{"formula": "ZnTi2O4", "sg": "Cmcm", "xc": "r2SCAN", "density [g/cm³]": 5.403, "mean distance to the nearest neighbour [Å]": 2.035, "lattice constant a [Å]": 2.891, "lattice constant b [Å]": 9.556, "lattice constant c [Å]": 10.02, "mean distance from the Ti site to its 6 nearest neighbours [Å]": 2.041}
{"formula": "URuSn5", "sg": "P4/mmm, No. 123", "xc": "PBEsol", "density [g/cm³]": 9.842, "mean distance to the nearest neighbour [Å]": 2.873, "lattice constant a [Å]": 4.561, "lattice constant c [Å]": 7.565, "mean distance from the Sn site to its first shell of neighbours [Å]": 3.138}
{"formula": "Nb2PtAg3", "sg": "Pmm2", "xc": "r2SCAN", "density [g/cm³]": 11.63, "mean distance to the nearest neighbour [Å]": 2.789, "lattice constant a [Å]": 2.804, "lattice constant b [Å]": 4.207, "lattice constant c [Å]": 8.524, "mean distance from the Ag site to its 12 nearest neighbours [Å]": 2.880}
{"formula": "C6Cl6", "sg": "P21/c", "xc": "r2SCAN+D3(BJ)", "density [g/cm³]": 2.118, "mean distance to the nearest neighbour [Å]": 1.554, "lattice constant a [Å]": 6.895, "lattice constant b [Å]": 5.441, "lattice constant c [Å]": 12.02, "β of the conventional cell [°]": 98.04}
{"formula": "Mg4Ag2Au4InPb", "sg": "P2/m, No. 10", "xc": "r2SCAN", "density [g/cm³]": 10.36, "mean distance to the nearest neighbour [Å]": 2.801, "lattice constant a [Å]": 5.874, "lattice constant b [Å]": 4.687, "lattice constant c [Å]": 8.287, "β of the conventional cell [°]": 90.88}
{"formula": "Rb2CrCl2Br2", "sg": "I4/mmm", "case": "spins alternating (110) planes", "xc": "PBEsol", "density [g/cm³]": 3.665, "mean distance to the nearest neighbour [Å]": 2.758}
{"formula": "NiPd3", "sg": "P4/nmm", "xc": "PBEsol", "density [g/cm³]": 11.58, "mean distance to the nearest neighbour [Å]": 2.596, "lattice constant a [Å]": 2.704, "lattice constant c [Å]": 14.83, "mean distance from the Pd site to its first shell of neighbours [Å]": 2.731}
{"formula": "W4Ta3Mo9", "sg": "Pm-3m", "case": "+0.8% biaxial strain in the (110) plane", "xc": "r2SCAN", "density [g/cm³]": 13.69, "mean distance to the nearest neighbour [Å]": 2.744, "shortest distance from Mo to its first shell of neighbours [Å]": 2.735, "longest distance from Mo to its first shell of neighbours [Å]": 2.794, "strain normal to the (110) plane [%]": -0.774}